Computed values

Crystal, Symmetry, Theory, Remark, Result
Cs2KTlCl6, Fm-3m, r²SCAN+rVV10 shifted to the HSE06 gap, -, direct absorption edge (α = 10 μm⁻¹) 4.47 eV; direct contribution to the absorption coefficient at 589 nm 0.00 per μm; theoretical maximum power conversion efficiency of a 0.5 μm thick solar cell from direct absorption 0.0 %
barium magnesium platinum oxide (Ba₃MgPt₂O₉), P6₃/mmc, r²SCAN, "metallic, and in good metals electrons carry most of the heat", "Pugh ratio (K/G) 2.31; P-wave velocity VP 4.81 km/s; transverse sound velocity 2.52 km/s; Debye sound velocity vD 2.82 km/s; θ_Debye 350 K; κph,min 0.95 W/mK"
Zr3Rh2Pd, Cmmm, r²SCAN, -, minimum Zr–Rh interatomic distance 2.80 angstrom; minimum Zr–Pd interatomic distance 2.86 angstrom
Cs3 La1 P2 S8, P2₁, r²SCAN+rVV10, -, E above hull 0.0 meV atom⁻¹; E_coh 4.07 eV/atom; calculated density 3.50 g/cm3